At the GGA-PBE level, orthorhombic perovskite calcium manganite shows a net magnetic moment μ of 0.00 μB/atom.

According to HSEsol, defect chalcopyrite mercury gallium telluride has a computed smallest direct band-gap energy E_g,dir of 1.50 eV, a computed band gap with SOC of 1.19 eV, a mass density of 6.45 g/cm3 and a ΔE vs. competing phases of -21 meV atom⁻¹. Experiment gives it a density of 6.42 g/cm³ (tetragonal defect chalcopyrite type, directly measured density).

At the r2SCAN+rVV10 level, LaOsTcO₆ [P312] shows a net magnetic moment μ of 0.00 μB/atom.

According to HSE, PtBrCl [P-1] has a computed band-gap energy of 2.20 eV.